Simulation summary

3C-silicon carbide (space group No. 216), oxygen substituting for carbon, 3C polytype, charge +1, spin 1/2, about Td symmetry, nucleus: Si with 4 C at 1.87 to 1.89 Å, 3.09 Å from the atom with the most spin, mean of 12 alike; PBEsol on HSE06 geometries (remark: the cell is far too small for this state; the isotropic part lacks core polarization); ²⁹Si isotropic hyperfine coupling constant -0.64 MHz; ²⁹Si anisotropic hyperfine parameter b (with A∥ = a + 2b) -0.63 MHz
diamond cubic silicon (space group No. 227), hydrogen interstitial defect complexed with a gold substitutional, charge +1, spin 1/2, about C1 symmetry, nucleus: Si with 3 Si at 2.32 to 2.39 Å and 1 Au at 2.36 Å, 4.01 Å from the atom with the most spin; PBEsol on HSE06 geometries (remark: the isotropic part lacks core polarization); ²⁹Si isotropic hyperfine coupling constant -9.22 MHz; ²⁹Si anisotropic hyperfine parameter b (with A∥ = a + 2b) -5.96 MHz
quartz (silica) (space group No. 154), boron substituting for silicon complexed with aluminum substituting for silicon, charge -1, spin 1/2, about C1 symmetry, nucleus: Si with 4 O at 1.59 to 1.63 Å, 3.24 Å from the atom with the most spin; DD-PBE0 on HSE06 geometries (remark: HSE06, which gave the structure, may spread the hole too far; the isotropic part lacks core polarization); ²⁹Si isotropic hyperfine coupling constant 1.87 MHz; ²⁹Si anisotropic hyperfine parameter b (with A∥ = a + 2b) -0.40 MHz
β-silicon nitride, antimony substituting for nitrogen, charge +1, spin 1/2, on the N site with 3 Si at a mean 1.74 Å, about Cs symmetry, nucleus: Si with 3 N at 1.72 to 1.77 Å and 1 Sb at 2.41 Å, 2.41 Å from the atom with the most spin, mean of 2 alike; PBEsol on HSE06 geometries (remark: this charge is never the stable one; the isotropic part lacks core polarization); ²⁹Si isotropic hyperfine coupling constant 4.02 MHz; ²⁹Si anisotropic hyperfine parameter b (with A∥ = a + 2b) -1.74 MHz